DFT results

Task: estimate the r2SCAN result for substitution of Si by Co at the coincidence interface formed by the Si-terminated (111) surface of CoSi2 and the (0001) surface of Ti (one antisite atom per 0.86 nm², matched at 7:12 surface cells, rotated by 10.9°, Ti strained by -2.2% and -2.2%) (remark: this method missed its lab check; an idealized interface, with no sites tried inside the Ti; the partner has distorted; the host has moments that may be an artifact; the interface was relaxed in a higher electronic state; the conductor would break within itself first).
Answer: Rice-Wang change in the work of separation per antisite atom (negative if embrittling) (antisite atom on the Ti fracture surface) 0.71 eV and change in the work of separation per area (antisite atom on the Ti fracture surface) 0.13 J/m²

Task: estimate the RPBE result for Si substituting for W at the coincidence interface of tetragonal WSi2(110) with Ti-terminated TiN(111) (one antisite atom per 0.71 nm², matched at 4:9 surface cells, rotated by 0.2°, TiN strained by 1.2% and 0.4%) (remark: the same calculation in r2SCAN missed its lab check; an idealized interface, with no sites tried inside the TiN; the conductor would break within itself first).
Answer: Rice-Wang change in the work of separation per antisite atom (negative if embrittling) (antisite atom on the TiN fracture surface) -0.73 eV